Calculated properties

formula & case & method & remark & C 1s binding energy shift with respect to C bonded to H, O and 2 C in the free isopropanol molecule [eV] \\
\hline
clean MgO(100) slab & C atom (bonded to H, O and 2 C) of intact adsorbed iPrOH, θ = 0.71 nm⁻² & HSE06 ΔSCF on r2SCAN+rVV10 geometries & not checked against measurements & -0.94 \\